| compound | functional | remark | result |
|---|---|---|---|
| CH3C(O)NCH* on Rh(111) | rev-vdW-DF2 | some starts fell apart, so it may be short-lived | shortest C–Rh bond length between adsorbate and surface 1.98 Å; shortest N–Rh bond length between adsorbate and surface 2.09 Å; shortest O–Rh bond length between adsorbate and surface 2.16 Å; d_max(C-H) within the adsorbate 1.10 Å; d_C–N of the adsorbed species 1.38 Å; adsorbate C–C bond length 1.49 Å |
| CH3NCH(ads) on RhAl(110) with Al/Rh termination | rev-vdW-DF2 | - | shortest C–Rh bond length between adsorbate and surface 2.03 Å; shortest N–Al bond length between adsorbate and surface 1.96 Å; shortest N–Rh bond length between adsorbate and surface 2.31 Å; d_C–H of the adsorbed species 1.10 Å; d_max(C-N) within the adsorbate 1.47 Å |
| SiCl2CH2CHCH2 adsorbed on Si-terminated MnP-type RhSi(011) (axes b < a < c) | rev-vdW-DF2 | some starts fell apart, so it may be short-lived | shortest C–Rh bond length between adsorbate and surface 2.23 Å; shortest C–Si bond length between adsorbate and surface 1.92 Å; shortest Si–Rh bond length between adsorbate and surface 2.30 Å; minimum Si(ads)-Si(surf) bond distance 2.93 Å; shortest Cl–Si bond length between adsorbate and surface 2.37 Å; max. C-C bond length (adsorbate) 1.53 Å |